DFT results

Calculations on wurtz-stannite Ag₂ZnSiS₄ with DFT-LDA yield a hole effective mass m_h* harmonically averaged over directions of 0.969 m_e. With TASK, we obtain for K2MgI4 [I4/mmm] a hole effective mass m_h* harmonically averaged over directions of 1.459 m_e. With mTASK, we obtain for HfRhP [F-43m] a hole effective mass m_h* harmonically averaged over directions of 0.264 m_e. With GGA-PBEsol, we obtain for CsNaK4I6 [C2/m] a hole effective mass m_h* harmonically averaged over directions of 1.077 m_e, a modulus of rigidity (Hill average) of 5.89 GPa, a Young's modulus E in the Hill approximation of 15.15 GPa, a maximum phonon frequency at Γ (simulation cell) of 131.3 1/cm, a formation energy referenced to the P3̄m1 phases of NaK₂I₃ and CsK₂I₃ of 12.57 meV per atom and a ν (Hill average) of 0.287. Calculations on RbClF [No. 139] with BLYP (remark: doubtful) yield a hole effective mass m_h* harmonically averaged over directions of 4.506 m_e. Calculations on ZnGeN2 [I-42d] with GGA-PBEsol yield a hole effective mass m_h* harmonically averaged over directions of 0.400 m_e, a modulus of rigidity (Hill average) of 97.73 GPa, a Young's modulus E in the Hill approximation of 248.6 GPa, an elastic stiffness constant C11 of 259.7 GPa and an elastic stiffness constant C12 of 137.5 GPa. With r2SCAN+D4, we obtain for MgCdZn₂S₄ [No. 111] a hole effective mass m_h* harmonically averaged over directions of 0.479 m_e. With GGA-PBEsol, we obtain for BaAgI₂Br [No. 5] a hole effective mass m_h* harmonically averaged over directions of 0.707 m_e, a modulus of rigidity (Hill average) of 7.18 GPa, a Young's modulus E in the Hill approximation of 19.35 GPa, a maximum phonon frequency at Γ (simulation cell) of 146.6 1/cm, a formation energy referenced to the C2/m phases of BaAgI₃ and BaAgBr₃ of 11.77 meV per atom and a ν (Hill average) of 0.348. Calculations on In₂GeI₄ [No. 12] with BEEF-vdW yield a hole effective mass m_h* harmonically averaged over directions of 0.380 m_e. Calculations on HgZn₂S₃ [No. 160] with mBJ yield a hole effective mass m_h* harmonically averaged over directions of 0.674 m_e. Calculations on AgAlCOCl4 [P-1] with r2SCAN-L (remark: doubtful) yield a hole effective mass m_h* harmonically averaged over directions of 6.214 m_e. With N12, we obtain for SrPb₂F₆ [No. 71] (remark: doubtful) a hole effective mass m_h* harmonically averaged over directions of 3.208 m_e.